Computed values

| crystal | space group | system | theory | remark | principal ¹H hyperfine value (smallest in size) [MHz] | principal ¹H hyperfine value (middle in size) [MHz] | principal ¹H hyperfine value (largest in size) [MHz] |
|---|---|---|---|---|---|---|---|
| 4H-SiC | P63mc | Cl on C's site next to interstitial H, 4H polytype, charge +1, spin 1/2, on the quasi-cubic site of C, about C1 symmetry, nucleus: H with 1 Si at 1.47 Å, part of the defect, 5.31 Å from the atom with the most spin | HSE | - | 4.83 | 5.01 | 5.78 |
| monoclinic hafnium oxide | P2₁/c | hydrogen interstitial next to a fluorine-for-oxygen substitution, charge +1, spin 1/2, on the O site with 3 Hf at a mean 2.08 Å, about C1 symmetry, nucleus: H with 1 O at 0.98 Å and 1 Hf at 2.34 Å, part of the defect, 2.34 Å from the atom with the most spin | HSE | this charge is never the stable one | 3.46 | 4.52 | 10.3 |
| bixbyite indium oxide | - | hydrogen interstitial next to a zinc-for-indium substitution, charge +1, spin 1/2, on the In site with 6 O at a mean 2.19 Å, about C1 symmetry, nucleus: H with 1 O at 0.98 Å, part of the defect, 5.14 Å from the atom with the most spin | HSE | - | -0.62 | -0.62 | 1.02 |
| diamond cubic Si | Fd-3m | interstitial Fe next to interstitial H, charge +2, spin 3/2, about Cs symmetry, nucleus: H with 2 Si at 1.59 to 1.60 Å, part of the defect, 3.39 Å from the atom with the most spin | HSE | - | -2.05 | -2.48 | 2.77 |
| alpha-alumina | - | hydrogen interstitial next to a hydrogen interstitial, charge -1, spin 1/2, about C1 symmetry, nucleus: H with 2 Al at 1.91 to 1.94 Å and 6 O at 2.01 to 2.05 Å, part of the defect and with the most spin | HSE | this charge is never the stable one | 1404 | 1405 | 1429 |
| β-silicon nitride | P6₃/m | hydrogen interstitial next to a boron-for-silicon substitution, charge -1, spin 1/2, about C1 symmetry, nucleus: H with 3 N at 2.35 to 2.50 Å and 2 Si at 2.57 to 2.63 Å, part of the defect and with the most spin | HSE | this charge is never the stable one | 1353 | 1355 | 1358 |
| A-type lanthanum oxide | - | hydrogen interstitial next to a vacancy on the oxygen sublattice, charge -2, spin 3/2, on the O site with 4 La at a mean 2.39 Å, about C3v symmetry, nucleus: H with 4 La at 2.33 to 2.44 Å, part of the defect, 3.63 Å from the atom with the most spin | HSE | the ground state is unsure | -2.42 | -8.02 | -8.02 |
| rutile TiO2 | P42/mnm | interstitial H, charge 0, spin 1/2, about C1 symmetry, nucleus: H with 1 O at 0.98 Å and 1 Ti at 2.39 Å, part of the defect, 2.5 Å from the atom with the most spin | HSE | - | -3.42 | -4.29 | 7.35 |